Calculated properties

Q: What does r2SCAN+rVV10 give for CsGdSe4 [P4/nbm, tetragonal]?
A: The dNN(Se–Se) is 2.40 Å, the Gd–Se nearest-neighbor distance is 3.00 Å and the Cs–Se nearest-neighbor distance is 3.68 Å.